DFT results

Within r2SCAN, a Ga atom (bonded to 5 O; 3.72 Å from the defect) at an O vacancy holding two H (charge 0; as two H on metals; the missing O was bonded to 3 Ga; nearest metals Ga at 1.9 Å, Ga at 1.9 Å, Ga at 2.1 Å, Ga at 3.1 Å and Ga at 3.6 Å) in amorphous indium gallium oxide with an atomic In:Ga ratio of 1:5 (remark: not checked against measurements; a learned potential made the glass; with the core hole its sign may differ) is found to have a Ga 1s BE shift (initial state only) vs. mean Ga BE of the defect-free film of 0.27 eV and a Ga 1s binding energy shift without final-state effects, relative to the same atom in the absence of the defect of 0.02 eV. A Ga atom (bonded to 4 O; 3.73 Å from the defect) at an O vacancy (charge +2; the missing O was bonded to 2 Ga and 1 Zn; nearest metals Ga at 1.8 Å, Zn at 2.3 Å, Ga at 2.4 Å, Ga at 3.1 Å and Ga at 3.1 Å) in amorphous gallium zinc oxide with an atomic Ga:Zn ratio of 2:1 was studied in r2SCAN (remark: not checked against measurements; a learned potential made the glass; without the cell's charged background, about 0.2 eV higher per unit of positive charge; with the core hole its sign may differ), where its Ga 1s BE shift (initial state only) vs. mean Ga BE of the defect-free film equals -0.26 eV and its Ga 1s binding energy shift without final-state effects, relative to the same atom in the absence of the defect equals 0.25 eV. A Ga atom (bonded to 4 O; 2.46 Å from the defect) at an O vacancy holding two H (charge +2; as one H on metal and a hydroxyl; the missing O was bonded to 2 Ga and 1 Zn; nearest metals Ga at 1.9 Å, Ga at 1.9 Å, Ga at 2.9 Å, Zn at 3.0 Å and Zn at 3.3 Å) in amorphous Ga-Zn oxide (Ga:Zn = 1:2) was studied in r2SCAN (remark: not checked against measurements; a learned potential made the glass; without the cell's charged background, about 0.2 eV higher per unit of positive charge; with the core hole its sign may differ), where its Ga 1s BE shift (initial state only) vs. mean Ga BE of the defect-free film equals 0.34 eV and its Ga 1s binding energy shift without final-state effects, relative to the same atom in the absence of the defect equals 0.23 eV. A Ga atom (bonded to 4 O; 3.89 Å from the defect) at an O vacancy (charge +2; the missing O was bonded to 3 Ga; nearest metals Ga at 1.9 Å, Ga at 2.2 Å, Ga at 2.3 Å, Ga at 3.0 Å and Ga at 3.5 Å) in amorphous gallium zinc oxide with an atomic Ga:Zn ratio of 5:1 was studied in r2SCAN (remark: not checked against measurements; a learned potential made the glass; without the cell's charged background, about 0.2 eV higher per unit of positive charge; with the core hole its sign may differ), where its Ga 1s BE shift (initial state only) vs. mean Ga BE of the defect-free film equals -0.08 eV and its Ga 1s binding energy shift without final-state effects, relative to the same atom in the absence of the defect equals -0.03 eV. A Ga atom (bonded to 5 O; 3.43 Å from the defect) at an O vacancy holding one H (charge +1; as H on metal; the missing O was bonded to 2 In and 1 Ga; nearest metals Ga at 1.7 Å, In at 2.1 Å, In at 2.3 Å, Ga at 3.4 Å and Ga at 3.5 Å) in amorphous In-Ga oxide (In:Ga = 1:2) was studied in r2SCAN (remark: not checked against measurements; a learned potential made the glass; without the cell's charged background, about 0.2 eV higher per unit of positive charge; with the core hole its sign may differ), where its Ga 1s BE shift (initial state only) vs. mean Ga BE of the defect-free film equals 0.20 eV and its Ga 1s binding energy shift without final-state effects, relative to the same atom in the absence of the defect equals 0.15 eV. A Ga atom (bonded to 4 O; 3.57 Å from the defect) at interstitial H (charge -1; as a hydroxyl; nearest metals Ga at 2.4 Å, Ga at 2.5 Å, Ga at 2.7 Å, Ga at 3.3 Å and Ga at 3.3 Å) in amorphous-phase Ga2O3 was studied in r2SCAN (remark: not checked against measurements; a learned potential made the glass; metals trap two of the electrons; includes a lasting rearrangement of the glass; without the cell's charged background, about 0.2 eV higher per unit of positive charge; with the core hole its sign may differ), where its Ga 1s BE shift (initial state only) vs. mean Ga BE of the defect-free film equals -0.08 eV and its Ga 1s binding energy shift without final-state effects, relative to the same atom in the absence of the defect equals -0.09 eV. Within r2SCAN, a Ga atom (bonded to 4 O; 3.72 Å from the defect) at interstitial H (charge +1; as a hydroxyl; nearest metals Zn at 2.4 Å, In at 2.5 Å, Zn at 2.5 Å, Ga at 2.6 Å and Zn at 2.7 Å) in amorphous InGaZnO_x (In/Ga/Zn molar ratio 3/2/1) (remark: not checked against measurements; a learned potential made the glass; without the cell's charged background, about 0.2 eV higher per unit of positive charge; with the core hole its sign may differ) is found to have a Ga 1s BE shift (initial state only) vs. mean Ga BE of the defect-free film of 0.31 eV and a Ga 1s binding energy shift without final-state effects, relative to the same atom in the absence of the defect of 0.06 eV. A Ga atom (bonded to 4 O; to 5 O without the defect; 2.27 Å from the defect) at an O vacancy (charge +2; the missing O was bonded to 1 Ga and 3 Zn; nearest metals Zn at 2.2 Å, Ga at 2.3 Å, Zn at 2.5 Å, Zn at 2.6 Å and Ga at 3.1 Å) in amorphous In-Ga-Zn oxide (In:Ga:Zn = 1:3:6) was studied in r2SCAN (remark: not checked against measurements; a learned potential made the glass; includes a lasting rearrangement of the glass; without the cell's charged background, about 0.2 eV higher per unit of positive charge; with the core hole its sign may differ), where its Ga 1s BE shift (initial state only) vs. mean Ga BE of the defect-free film equals 0.42 eV and its Ga 1s binding energy shift without final-state effects, relative to the same atom in the absence of the defect equals 0.28 eV. A Ga atom (neighbours O at 1.83, 1.85 and 1.86 Å; H at 1.71 Å; nearest metal In at 3.04 Å; 1.71 Å from the defect) at an O vacancy holding one H (charge +1; as H on metal; the missing O was bonded to 2 Ga and 1 Zn; nearest metals Ga at 1.9 Å, Ga at 1.9 Å, Zn at 2.3 Å, Zn at 3.6 Å and Zn at 3.7 Å) in amorphous InGaZnO_x (In/Ga/Zn molar ratio 1/4/1) was studied in r2SCAN (remark: not checked against measurements; a learned potential made the glass; without the cell's charged background, about 0.2 eV higher per unit of positive charge; with the core hole its sign may differ), where its Ga 1s BE shift (initial state only) vs. mean Ga BE of the defect-free film equals 0.81 eV and its Ga 1s binding energy shift without final-state effects, relative to the same atom in the absence of the defect equals 0.69 eV. Within r2SCAN, a Ga atom (bonded to 3 O and 1 H; to 4 O without the defect; 1.71 Å from the defect) at an O vacancy holding two H (charge +2; as one H on metal and a hydroxyl; the missing O was bonded to 2 Ga and 1 Zn; nearest metals Ga at 1.7 Å, Ga at 1.9 Å, Zn at 2.3 Å, Zn at 2.7 Å and Ga at 3.4 Å) in amorphous gallium zinc oxide with an atomic Ga:Zn ratio of 1:1 (remark: not checked against measurements; a learned potential made the glass; without the cell's charged background, about 0.2 eV higher per unit of positive charge; with the core hole its sign may differ) is found to have a Ga 1s BE shift (initial state only) vs. mean Ga BE of the defect-free film of 0.43 eV and a Ga 1s binding energy shift without final-state effects, relative to the same atom in the absence of the defect of 0.61 eV. Within r2SCAN, a Ga atom (bonded to 4 O; 3.84 Å from the defect) at interstitial H (charge +1; as a hydroxyl; nearest metals In at 2.5 Å, Ga at 2.7 Å, In at 2.7 Å, In at 2.8 Å and Ga at 2.9 Å) in amorphous indium gallium oxide with an atomic In:Ga ratio of 1:1 (remark: not checked against measurements; a learned potential made the glass; without the cell's charged background, about 0.2 eV higher per unit of positive charge; with the core hole its sign may differ) is found to have a Ga 1s BE shift (initial state only) vs. mean Ga BE of the defect-free film of -0.18 eV and a Ga 1s binding energy shift without final-state effects, relative to the same atom in the absence of the defect of 0.13 eV. Within r2SCAN, a Ga atom (neighbours O at 1.90, 1.91, 1.94 and 2.12 Å; H at 1.58 Å; nearest metal Zn at 2.90 Å; 1.58 Å from the defect) at an O vacancy with one H 3.5 Å away (charge -1; as H on metal; the missing O was bonded to 1 In and 2 Ga; the metals nearest to the vacant site are In at 1.5 Å, Ga at 1.7 Å, In at 2.6 Å, Ga at 2.9 Å and Ga at 3.2 Å) in amorphous InGaZnO_x (In/Ga/Zn molar ratio 1/2/1) (remark: not checked against measurements; a learned potential made the glass; metals trap two of the electrons, and in HSE06 such forms are almost never as stable as charge +1; without the cell's charged background, about 0.2 eV higher per unit of positive charge; with the core hole its sign may differ) is found to have a Ga 1s BE shift (initial state only) vs. mean Ga BE of the defect-free film of -0.52 eV and a Ga 1s binding energy shift without final-state effects, relative to the same atom in the absence of the defect of -0.43 eV. Within r2SCAN, a Ga atom (with a share of the trapped electrons; neighbours O at 1.83, 1.86 and 1.87 Å; nearest metal In at 2.75 Å; 1.43 Å from the defect) at an O vacancy with one H 4.0 Å away (charge -1; as H on metal; the missing O was bonded to 1 In, 1 Ga and 1 Zn; the metals nearest to the vacant site are Ga at 1.4 Å, In at 1.7 Å, Zn at 2.2 Å, Zn at 3.3 Å and In at 3.5 Å) in amorphous-phase InGaZnO4 (remark: not checked against measurements; a learned potential made the glass; metals trap two of the electrons, and in HSE06 such forms are almost never as stable as charge +1; without the cell's charged background, about 0.2 eV higher per unit of positive charge; with the core hole its sign may differ) is found to have a Ga 1s BE shift (initial state only) vs. mean Ga BE of the defect-free film of 0.04 eV and a Ga 1s binding energy shift without final-state effects, relative to the same atom in the absence of the defect of 0.49 eV. A Ga atom (bonded to 5 O; 3.23 Å from the defect) at interstitial H (charge -1; as a hydroxyl; nearest metals In at 2.4 Å, Ga at 2.4 Å, In at 2.6 Å, In at 2.6 Å and In at 3.1 Å) in amorphous indium gallium oxide with an atomic In:Ga ratio of 2:1 was studied in r2SCAN (remark: not checked against measurements; a learned potential made the glass; metals trap two of the electrons, and in HSE06 such forms are almost never as stable as charge +1; includes a lasting rearrangement of the glass; without the cell's charged background, about 0.2 eV higher per unit of positive charge; with the core hole its sign may differ), where its Ga 1s BE shift (initial state only) vs. mean Ga BE of the defect-free film equals 0.36 eV and its Ga 1s binding energy shift without final-state effects, relative to the same atom in the absence of the defect equals 0.08 eV.